DFT results

Ba₂SnO₂S₂ [P2₁/m] by SOGGA (remark: doubtful: it includes the strain energy of another functional's geometry) -> E_form -1.9 eV/atom